Na2USnTe4 [P2/m]; r2SCAN+rVV10; magnetization: 0.091 T
Cs$_{6}$ZnF$_{8}$ [R$\bar{3}$]; r2SCAN; electron DOS mass m$_{de}$: 0.50 m_0; effective density of states in the conduction band at 300 K: 8.9e+18 cm^-3; E$_{CB2}$ − E$_{CB1}$: 1.08 eV; density of states effective mass of holes: 38 m_0; effective DOS N$_{v}$ (T = 300 K): 6e+21 cm^-3; energy separation between the two highest valence bands: 0.00 eV